orthorhombic BaIn7Mg5 (Imm2, no. 44); r2SCAN; plasma frequency 4.89 eV; rms Fermi velocity 8.25 ×10⁵ m/s; resistivity times mean free path 17.8 ×10⁻¹⁶ Ω m²; lowest plasma frequency 4.65 eV; highest plasma frequency 5.29 eV; resistivity times mean free path along best axis 15.1 ×10⁻¹⁶ Ω m²
trigonal CGa2NV4 (P-3m1, no. 164); r2SCAN; plasma frequency 3.68 eV; rms Fermi velocity 3.36 ×10⁵ m/s; resistivity times mean free path 13.4 ×10⁻¹⁶ Ω m²; lowest plasma frequency 1.54 eV; highest plasma frequency 4.37 eV; resistivity times mean free path along best axis 9.83 ×10⁻¹⁶ Ω m²
rhombohedral NSnZr6 (R-3, no. 148); r2SCAN; plasma frequency 2.28 eV; rms Fermi velocity 2.97 ×10⁵ m/s; resistivity times mean free path 29.2 ×10⁻¹⁶ Ω m²; lowest plasma frequency 2.24 eV; highest plasma frequency 2.37 eV; resistivity times mean free path along best axis 26.2 ×10⁻¹⁶ Ω m²
tetragonal Fe6IrNi (P4/mmm, no. 123); r2SCAN; plasma frequency 4.94 eV; rms Fermi velocity 5.51 ×10⁵ m/s; resistivity times mean free path 14.7 ×10⁻¹⁶ Ω m²; lowest plasma frequency 4.80 eV; highest plasma frequency 5.01 eV; resistivity times mean free path along best axis 14.2 ×10⁻¹⁶ Ω m²
monoclinic Al2Ga12Mg5 (C2/m, no. 12); r2SCAN; plasma frequency 4.92 eV; rms Fermi velocity 7.49 ×10⁵ m/s; resistivity times mean free path 16.5 ×10⁻¹⁶ Ω m²; lowest plasma frequency 4.39 eV; highest plasma frequency 5.67 eV; resistivity times mean free path along best axis 13.1 ×10⁻¹⁶ Ω m²
Sc3VFe8 (R3m); r2SCAN; plasma frequency 3.31 eV; rms Fermi velocity 3.43 ×10⁵ m/s; resistivity times mean free path 18.8 ×10⁻¹⁶ Ω m²; lowest plasma frequency 3.29 eV; highest plasma frequency 3.32 eV; resistivity times mean free path along best axis 18.5 ×10⁻¹⁶ Ω m²
tetragonal AlGe3Ni4Y2 (P-4m2, no. 115); r2SCAN; plasma frequency 4.44 eV; rms Fermi velocity 4.59 ×10⁵ m/s; resistivity times mean free path 12.0 ×10⁻¹⁶ Ω m²; lowest plasma frequency 3.40 eV; highest plasma frequency 4.87 eV; resistivity times mean free path along best axis 9.90 ×10⁻¹⁶ Ω m²
hexagonal Ge7Rh12Sr2 (P-6, no. 174); r2SCAN; plasma frequency 1.98 eV; rms Fermi velocity 2.20 ×10⁵ m/s; resistivity times mean free path 30.1 ×10⁻¹⁶ Ω m²; lowest plasma frequency 1.72 eV; highest plasma frequency 2.41 eV; resistivity times mean free path along best axis 19.2 ×10⁻¹⁶ Ω m²
triclinic BeBr10Y6 (P-1, no. 2); r2SCAN+rVV10; plasma frequency 1.57 eV; rms Fermi velocity 2.53 ×10⁵ m/s; resistivity times mean free path 54.5 ×10⁻¹⁶ Ω m²; lowest plasma frequency 1.11 eV; highest plasma frequency 1.94 eV; resistivity times mean free path along best axis 36.8 ×10⁻¹⁶ Ω m²
Ca2RuZnN (P4/mmm); r2SCAN; plasma frequency 4.40 eV; rms Fermi velocity 5.60 ×10⁵ m/s; resistivity times mean free path 15.3 ×10⁻¹⁶ Ω m²; lowest plasma frequency 3.21 eV; highest plasma frequency 6.12 eV; resistivity times mean free path along best axis 8.21 ×10⁻¹⁶ Ω m²
Sc6Sn2P (P-62m); r2SCAN; plasma frequency 2.15 eV; rms Fermi velocity 2.12 ×10⁵ m/s; resistivity times mean free path 25.3 ×10⁻¹⁶ Ω m²; lowest plasma frequency 1.72 eV; highest plasma frequency 2.82 eV; resistivity times mean free path along best axis 15.8 ×10⁻¹⁶ Ω m²
τ-boride B6Ni21Tm2; r2SCAN; plasma frequency 2.77 eV; rms Fermi velocity 2.54 ×10⁵ m/s; resistivity times mean free path 19.5 ×10⁻¹⁶ Ω m²; spin polarisation of current 27 %
tetragonal MgPd4Sc3 (I4/mmm, no. 139); r2SCAN; plasma frequency 5.61 eV; rms Fermi velocity 6.26 ×10⁵ m/s; resistivity times mean free path 10.2 ×10⁻¹⁶ Ω m²; lowest plasma frequency 5.58 eV; highest plasma frequency 5.65 eV; resistivity times mean free path along best axis 9.98 ×10⁻¹⁶ Ω m²
tetragonal CaZnZr (I4/mmm, no. 139); r2SCAN; plasma frequency 3.10 eV; rms Fermi velocity 3.65 ×10⁵ m/s; resistivity times mean free path 20.8 ×10⁻¹⁶ Ω m²; lowest plasma frequency 1.38 eV; highest plasma frequency 3.67 eV; resistivity times mean free path along best axis 15.0 ×10⁻¹⁶ Ω m²
monoclinic Au7Ge2Sn2 (C2/m, no. 12); r2SCAN; plasma frequency 4.97 eV; rms Fermi velocity 7.30 ×10⁵ m/s; resistivity times mean free path 15.9 ×10⁻¹⁶ Ω m²; lowest plasma frequency 3.87 eV; highest plasma frequency 5.97 eV; resistivity times mean free path along best axis 11.6 ×10⁻¹⁶ Ω m²
Sc5Au4Ga (P4/mmm); r2SCAN; plasma frequency 4.47 eV; rms Fermi velocity 5.15 ×10⁵ m/s; resistivity times mean free path 13.4 ×10⁻¹⁶ Ω m²; lowest plasma frequency 3.59 eV; highest plasma frequency 4.84 eV; resistivity times mean free path along best axis 11.7 ×10⁻¹⁶ Ω m²
orthorhombic Au8Cu3Zn2 (Cmmm, no. 65); r2SCAN; plasma frequency 6.42 eV; rms Fermi velocity 10.7 ×10⁵ m/s; resistivity times mean free path 13.6 ×10⁻¹⁶ Ω m²; lowest plasma frequency 6.25 eV; highest plasma frequency 6.65 eV; resistivity times mean free path along best axis 13.0 ×10⁻¹⁶ Ω m²
Ti3CPN (P-3m1); r2SCAN; plasma frequency 2.58 eV; rms Fermi velocity 3.68 ×10⁵ m/s; resistivity times mean free path 29.4 ×10⁻¹⁶ Ω m²; lowest plasma frequency 2.39 eV; highest plasma frequency 2.67 eV; resistivity times mean free path along best axis 27.7 ×10⁻¹⁶ Ω m²
tetragonal NbRu3 (I4/mmm, no. 139); r2SCAN; plasma frequency 7.12 eV; rms Fermi velocity 5.59 ×10⁵ m/s; resistivity times mean free path 5.73 ×10⁻¹⁶ Ω m²; lowest plasma frequency 7.03 eV; highest plasma frequency 7.28 eV; resistivity times mean free path along best axis 5.53 ×10⁻¹⁶ Ω m²
Ta4W3Fe (Pmmm); r2SCAN; plasma frequency 5.02 eV; rms Fermi velocity 5.81 ×10⁵ m/s; resistivity times mean free path 12.2 ×10⁻¹⁶ Ω m²; lowest plasma frequency 3.75 eV; highest plasma frequency 5.84 eV; resistivity times mean free path along best axis 9.04 ×10⁻¹⁶ Ω m²
HfCoRu2B (P4/mmm); r2SCAN; plasma frequency 3.04 eV; rms Fermi velocity 3.26 ×10⁵ m/s; resistivity times mean free path 19.6 ×10⁻¹⁶ Ω m²; lowest plasma frequency 3.03 eV; highest plasma frequency 3.05 eV; resistivity times mean free path along best axis 19.0 ×10⁻¹⁶ Ω m²
monoclinic COTi3 (C2/c, no. 15); r2SCAN; plasma frequency 2.06 eV; rms Fermi velocity 1.78 ×10⁵ m/s; resistivity times mean free path 22.4 ×10⁻¹⁶ Ω m²; lowest plasma frequency 1.77 eV; highest plasma frequency 2.27 eV; resistivity times mean free path along best axis 19.4 ×10⁻¹⁶ Ω m²
orthorhombic BaPdPt (Imma, no. 74); r2SCAN; plasma frequency 2.00 eV; rms Fermi velocity 3.68 ×10⁵ m/s; resistivity times mean free path 49.1 ×10⁻¹⁶ Ω m²; lowest plasma frequency 1.67 eV; highest plasma frequency 2.27 eV; resistivity times mean free path along best axis 39.5 ×10⁻¹⁶ Ω m²
orthorhombic GaNiPt (Pnma, no. 62); r2SCAN; plasma frequency 4.03 eV; rms Fermi velocity 4.07 ×10⁵ m/s; resistivity times mean free path 13.8 ×10⁻¹⁶ Ω m²; lowest plasma frequency 2.55 eV; highest plasma frequency 5.11 eV; resistivity times mean free path along best axis 10.2 ×10⁻¹⁶ Ω m²
Y2Zr3Rh2 (C2/m); r2SCAN; plasma frequency 2.78 eV; rms Fermi velocity 2.68 ×10⁵ m/s; resistivity times mean free path 18.5 ×10⁻¹⁶ Ω m²; lowest plasma frequency 2.18 eV; highest plasma frequency 3.07 eV; resistivity times mean free path along best axis 15.5 ×10⁻¹⁶ Ω m²
rhombohedral AlPd2Sn4 (R-3m, no. 166); r2SCAN; plasma frequency 5.38 eV; rms Fermi velocity 8.15 ×10⁵ m/s; resistivity times mean free path 14.6 ×10⁻¹⁶ Ω m²; lowest plasma frequency 5.04 eV; highest plasma frequency 5.54 eV; resistivity times mean free path along best axis 13.9 ×10⁻¹⁶ Ω m²
orthorhombic CuFeZn4 (Cmmm, no. 65); r2SCAN; plasma frequency 6.81 eV; rms Fermi velocity 8.85 ×10⁵ m/s; resistivity times mean free path 10.8 ×10⁻¹⁶ Ω m²; lowest plasma frequency 6.52 eV; highest plasma frequency 7.00 eV; resistivity times mean free path along best axis 9.80 ×10⁻¹⁶ Ω m²
orthorhombic FeTiV2 (Immm, no. 71); r2SCAN; plasma frequency 5.09 eV; rms Fermi velocity 4.88 ×10⁵ m/s; resistivity times mean free path 9.54 ×10⁻¹⁶ Ω m²; lowest plasma frequency 4.13 eV; highest plasma frequency 5.55 eV; resistivity times mean free path along best axis 8.00 ×10⁻¹⁶ Ω m²
orthorhombic Ag6CaLa5 (Cmmm, no. 65); r2SCAN; plasma frequency 3.70 eV; rms Fermi velocity 4.40 ×10⁵ m/s; resistivity times mean free path 16.5 ×10⁻¹⁶ Ω m²; lowest plasma frequency 3.25 eV; highest plasma frequency 4.12 eV; resistivity times mean free path along best axis 13.4 ×10⁻¹⁶ Ω m²
La5ScMg2 (I4/mmm); r2SCAN; plasma frequency 2.55 eV; rms Fermi velocity 2.67 ×10⁵ m/s; resistivity times mean free path 22.7 ×10⁻¹⁶ Ω m²; lowest plasma frequency 2.32 eV; highest plasma frequency 2.65 eV; resistivity times mean free path along best axis 21.8 ×10⁻¹⁶ Ω m²
tetragonal B4NiTb (I4/mmm, no. 139); r2SCAN; plasma frequency 2.84 eV; rms Fermi velocity 3.31 ×10⁵ m/s; resistivity times mean free path 22.3 ×10⁻¹⁶ Ω m²; lowest plasma frequency 2.80 eV; highest plasma frequency 2.90 eV; resistivity times mean free path along best axis 21.4 ×10⁻¹⁶ Ω m²
Ag15In4Sn (P4/mmm); r2SCAN; plasma frequency 7.35 eV; rms Fermi velocity 11.5 ×10⁵ m/s; resistivity times mean free path 11.0 ×10⁻¹⁶ Ω m²; lowest plasma frequency 6.96 eV; highest plasma frequency 7.54 eV; resistivity times mean free path along best axis 10.3 ×10⁻¹⁶ Ω m²